Ga1 Ir2 Ti1 (space group Fm-3m), lattice parameters set to MnIr2Ga values; MS-B86bl; density of states within about 0.2 eV of the Fermi level 1.218 states/eV per atom; mean Fermi velocity 1.889 10⁵ m/s
Ru1 Si2 Y2 (space group P4/mbm); r2SCAN; density of states within about 0.2 eV of the Fermi level 0.492 states/eV per atom
N1 Ti2 Zn1 (space group Cmcm); SevenNet-l3i5 (machine-learned potential); formation energy -1.1 eV/atom
Be1 Cd3 Se1 Te3 (space group R3m); LDA; calculated smallest direct gap 0.861 eV